Calculated properties

[r²SCAN+rVV10//rev-vdW-DF2] IrF6(a) → IrF5(a) + F(a) on the Ir(211) surface with a preadsorbed hydrogen density of 5.5 atoms/nm², slab area 1.09 × 10⁻¹⁴ cm² per cell (remark: the same calculation in rev-vdW-DF2 missed its lab check on clean surfaces' barriers): activation energy (E_a) relative to the adsorbed reactant state = 0.14 eV, E_a,app (from the gas-phase reactant) = -2.40 eV
[r²SCAN+rVV10] CH4 on the (101) surface of α-cristobalite SiO2 carrying 4.9 OCH3 groups per nm², undissociated, 0.61 molecules/nm² (remark: not checked against measurements): E_ad (negative values indicate attraction to the surface) = -0.14 eV
[r²SCAN+rVV10] ZrS2 monolayer on a polar CuBiP2S6 monolayer, √3×√3 supercell stacked on 1×1 with a 30° rotation, lattice mismatch taken up by the polar layer, whose dipole points towards the ZrS2 on its side with Cu (remark: not checked against measurements): interlayer adhesion energy = 17.15 meV/Å², interlayer distance between facing atomic planes = 3.050 Å, electrostatic potential step ΔV (upper minus lower vacuum) = 0.301 V, Δn_e (polar layer → ZrS2) = 0.98 ×10¹² cm⁻²
[r²SCAN+rVV10] Hf2Si2O5N2 in non-crystalline form, one H2O molecule, at one cell's bottleneck, in a ring of 3 Hf, 2 Si, 1 N and 4 O atoms, centred 1.84 Å from the nearest atom of the undisturbed glass, closest contact H to O 1.45 Å (remark: not checked against measurements; a learned potential made the glass; for the intact gas, which may also react with the glass): permeation activation energy E_P (maximum along the most favorable pathway through the glass, measured from the free gas) = 1.39 eV, E_TS − E_min for diffusion (TS: highest point of the easiest path through the glass, min: lowest-energy site) = 2.74 eV, zero-point energy (ZPE) correction to the energy barrier for permeation = 0.15 eV
[r²SCAN on r²SCAN+rVV10 geometries] fluorinated monoclinic HfO2(001), with 7.6 bridging F per nm², F atom (bonded to Cl, and to Hf of the surface) of intact adsorbed ClF3, coverage 0.95 per nm² (remark: one of several forms of this termination; the surface is metastable, as it has a lower form; at best metastable, as a reacted form is lower): ground-state QTAIM charge of F = -0.55 e
[r²SCAN] amorphous Ga-Zn oxide (Ga:Zn = 1:1), Ga atom (bonded to 4 O; 3.21 Å from the defect) at an O vacancy holding two H (charge +2; as one H on metal and a hydroxyl; the missing O was bonded to 2 Ga and 1 Zn; nearest metals Ga at 1.7 Å, Ga at 1.9 Å, Zn at 2.3 Å, Zn at 2.7 Å and Ga at 3.4 Å) (remark: such values missed their lab check; a learned potential made the glass): ⁷¹Ga quadrupolar coupling constant C_Q = 10.4 MHz, η (EFG) = 0.53
[r²SCAN] m-zirconia, Hf on the Zr site neighboring the O vacancy, net charge 0, at the O lattice position having 4 Zr atoms 2.15 to 2.27 Å away (remark: the vacancy's electrons may be shared out unevenly): average Bader charge of 2 O atoms 2.1 Å from the defect center = -1.38 e, average Bader charge of 2 O atoms 2.3 Å from the defect center = -1.31 e, q_Bader(Zr) for one atom 2.7 Å from the defect center (lower of 2 distinct values at this distance) = 2.06 e, Zr QTAIM charge (single atom, 2.7 Å from the defect centre, higher-valued of 2 site types there) = 2.42 e, Bader charge of one O atom 2.9 Å from the defect center = -1.32 e, Bader charge of one O atom 3.0 Å from the defect center = -1.36 e
[optB86b-vdW] parallel bilayer of CdI2-type PbBr2 sliding from AbC AbC to AbC BcA stacking, stacking sequence read from the bottom up, capital letters denote anions (remark: not checked against measurements): a (fixed at the monolayer value) = 4.352 Å